Calculated properties

At the r²SCAN level, triclinic AgO$_{40}$Sc$_{15}$Se$_{8}$ (space group P1) shows a bulk modulus of 91 GPa. At the r²SCAN level, tetragonal C$_{3}$NTa$_{2}$Zr$_{2}$ (space group I4/mmm) shows a bulk modulus of 281 GPa.